CuMnS4Sb [Imma] by r²SCAN => plasma frequency ωp 2.10 eV, RMS Fermi velocity 3.08 ×10⁵ m/s, ρ·λ 36.9 ×10⁻¹⁶ Ω m², minimum unscreened plasma frequency 2.01 eV, maximum plasma frequency 2.28 eV, ρλ along the most favorable axis 33.5 ×10⁻¹⁶ Ω m²